{"compound": "Sc2Te", "space_group": "Pnma", "system": "(100) surface, ending in Te over Sc", "method": "DFT-r2SCAN", "mean of the two principal surface stresses (tension positive) [N/m]": 0.1}
{"compound": "Sc₆Ga₂CO (101)", "space_group": "#123", "system": "top layer half a plane of Sc₂O, then ScGa", "method": "DFT-r2SCAN", "mean of the two principal surface stresses (tension positive) [N/m]": 0.8}
{"compound": "V4Zn5", "space_group": "I4/mmm", "system": "(110) surface, ending in half a plane of Zn over V2Zn", "method": "DFT-r2SCAN", "mean of the two principal surface stresses (tension positive) [N/m]": 1.4}
{"compound": "CuFeCr₄S₈ (110)", "space_group": "#216", "system": "top layer half a plane of Cr₂S₄, then CuFeCr₂S₄", "method": "DFT-r2SCAN", "mean of the two principal surface stresses (tension positive) [N/m]": 0.0}
{"compound": "Nd₂BiN (110)", "space_group": "#129", "system": "top layer half a plane of Nd, then NdBiN", "method": "r2SCAN+rVV10", "mean of the two principal surface stresses (tension positive) [N/m]": 0.3}
{"compound": "Zr₄AlC₂ (010)", "space_group": "#63", "system": "top layer half a plane of Zr, then Zr", "method": "DFT-r2SCAN", "mean of the two principal surface stresses (tension positive) [N/m]": 0.3}
{"compound": "CsCd₄As₃ (102)", "space_group": "#123", "system": "top layer Cd, then Cd and As", "method": "r2SCAN+rVV10", "mean of the two principal surface stresses (tension positive) [N/m]": 0.2}
{"compound": "LaNi2Si2", "space_group": "I4/mmm", "system": "(103) surface, ending in Ni over Si", "method": "DFT-r2SCAN", "mean of the two principal surface stresses (tension positive) [N/m]": 0.0}
{"compound": "SrSnF₄ (001)", "space_group": "#129", "system": "top layer Sn, then 2 F", "method": "r2SCAN+rVV10", "mean of the two principal surface stresses (tension positive) [N/m]": 0.0}
{"compound": "NdPt (100)", "space_group": "#62", "system": "top layer Nd, then Pt", "method": "DFT-r2SCAN", "mean of the two principal surface stresses (tension positive) [N/m]": 1.6}
{"compound": "TiNbSn", "space_group": "Cmcm", "system": "(010) surface, ending in Ti over Sn", "method": "DFT-r2SCAN", "mean of the two principal surface stresses (tension positive) [N/m]": 0.8}
{"compound": "RbYTe₂ (0001)", "space_group": "#194", "system": "top layer half a plane of Rb, then Te", "method": "r2SCAN+rVV10", "remark": "The ionisation energy lies outside the usual range, so it may be wrong", "mean of the two principal surface stresses (tension positive) [N/m]": -0.1}
{"compound": "HgCd₄O₅ (312̄)", "space_group": "#12", "system": "top layer HgCd₄O₅, then HgCd₄O₅", "method": "DFT-r2SCAN", "mean of the two principal surface stresses (tension positive) [N/m]": 2.3}
{"compound": "LiCu2Si", "space_group": "Fm-3m", "system": "(100) surface, ending in half a plane of Cu over LiSi", "method": "DFT-r2SCAN", "mean of the two principal surface stresses (tension positive) [N/m]": 1.0}
{"compound": "PrCuSn2", "space_group": "Cmcm", "system": "(010) surface, ending in Sn over Pr", "method": "DFT-r2SCAN", "mean of the two principal surface stresses (tension positive) [N/m]": 2.6}
{"compound": "tantalum tetratelluride (110)", "space_group": "#130", "system": "top layer 2 Te, then Te", "method": "r2SCAN+rVV10", "mean of the two principal surface stresses (tension positive) [N/m]": -0.2}